Simulation summary

According to rev-vdW-DF2, In₃CuSb₂Te₂ (space group P4̄m2) has an enthalpy of formation of -0.14 eV/atom.